{"compound": "CdTiTeO6", "space_group": "P312", "method": "DFT-HSE06", "calculated energy gap [eV]": 3.74}
{"compound": "CuFe3O6", "space_group": "P2_1, No. 4", "method": "DFT-r2SCAN", "average volume per atom [Å³/atom]": 9.9}
{"compound": "Mg3Ni2Al", "space_group": "Fd-3m, No. 227", "method": "DFT-r2SCAN", "net magnetization [Bohr magnetons per atom]": 0.00}
{"compound": "Hf6Cu3Al4", "space_group": "C2/m, No. 12", "method": "DFT-r2SCAN", "enthalpy of formation [eV per atom]": -0.37}
{"compound": "Y2SbS3I3", "space_group": "P2_1/m, No. 11", "method": "r²SCAN+D4", "net magnetization [Bohr magnetons per atom]": 0.00}
{"compound": "Rb2NiBr6", "space_group": "P2/m", "method": "r²SCAN+rVV10", "largest atomic magnetic moment [μ_B]": 1.46, "spontaneous magnetization [T]": 0.00, "min(E_non-FM) − E_FM [meV per magnetic atom]": -184}
{"compound": "Au4In3Sn5", "space_group": "P-43m", "method": "DFT-r2SCAN", "enthalpy of formation [eV per atom]": -0.15}
{"compound": "Cs8Fe2O3Se4", "space_group": "P-3m1", "method": "r²SCAN+rVV10", "largest atomic magnetic moment [μ_B]": 3.40, "spontaneous magnetization [T]": 0.00, "min(E_non-FM) − E_FM [meV per magnetic atom]": -436}
{"compound": "W4FeCoB4", "space_group": "P4/m, No. 83", "method": "DFT-r2SCAN", "net magnetization [Bohr magnetons per atom]": 0.00}
{"compound": "K3Na2Se4I", "space_group": "R-3m, No. 166", "method": "DFT-HSE06", "calculated minimum vertical gap between the valence and conduction bands [eV]": 1.97}
{"compound": "K2AgCoBr6", "space_group": "P21/c", "method": "r²SCAN+rVV10", "net magnetization [Bohr magnetons per atom]": 0.20}
{"compound": "BaLa2Cr2TiO9", "space_group": "P-3m1, No. 164", "method": "r²SCAN+U", "enthalpy of formation [eV per atom]": -3.23}